Task: estimate the PBEsol result for a nanosheet of BiSc3Se2Te4 (remark: doubtful).
Answer: valence band maximum below the vacuum level 5.79 eV

Task: estimate the PBE result for a neutral vacant Zn site (Vac_Zn) in CdZnSnO4 in Pmma, orthorhombic (calculated in a cell of 28 atoms).
Answer: average nearest-neighbor outward relaxation at the defect site 0.086 Å and maximum displacement of a host atom from its unrelaxed position 0.136 Å

Task: estimate the PBEsol result for the (0 0 1) surface plane of hafnium titanate in P21, monoclinic (t_film = 5.1 Å).
Answer: valence band maximum below the vacuum level 4.71 eV

Q: What does PBE give for MoGeSi in Pnma, orthorhombic?
A: The D(E) averaged from about 0.4 eV below to about 0.4 eV above E_F is 0.120 states/eV per atom.